DFT-PBEsol predicts that hexagonal WC (+2.25% shear strain between [0001] and [11-20]) has a softest optical mode frequency at q = 0 (negative if unstable) of 572.3 1/cm.
WC gives BaLuO6Br in P312 a softest optical mode frequency at q = 0 (negative if unstable) of -28.18 1/cm.
DFT-PBEsol gives Ga$_3$ZnLa in I$\bar{4}$m2, #119 a softest optical mode frequency at q = 0 (negative if unstable) of 31.60 1/cm, a phonon resistivity ρ$_{ph}$ perpendicular to c at T = 300 K of 26.14 uOhm cm, a phonon resistivity ρ$_{ph}$ parallel to c at T = 300 K of 40.65 uOhm cm, an electron-phonon coupling strength λ of 0.356 and a conduction-electron mean free path at 300 K of 8.671 nm.
DFT-r2SCAN gives BiSbV2O8 in P2 (+3% biaxial strain in the (100) plane) a softest optical mode frequency at q = 0 (negative if unstable) of -41.17 1/cm, a ⟨ε$_∞$⟩ of 4.129 and an orientationally averaged refractive index in the long-wavelength limit of 2.032.